Sn_Ga with added F near the a-HfO$_{2}$/a-InGaZnO$_{4}$ interface, in the amorphous InGaZnO$_{4}$, 2.9 Å away from interface 1 | DFT (r2SCAN) (remark: one site in one model; its depth differs with its charge; not checked against measurements) | E$_{b}$ (positive if bound) vs. interstitial F 5.0 Å into amorphous InGaZnO$_{4}$, E$_{F}$ at the valence band maximum of amorphous InGaZnO$_{4}$: 0.58 eV | E$_{B}$, positive when bound, relative to interstitial F 5.0 Å deep in amorphous InGaZnO$_{4}$, E$_{F}$ at the centre of the amorphous InGaZnO$_{4}$ gap: 0.58 eV | binding energy (positive if bound) relative to interstitial F 5.0 Å into the amorphous InGaZnO$_{4}$, Fermi level at the CBM of amorphous InGaZnO$_{4}$: 0.58 eV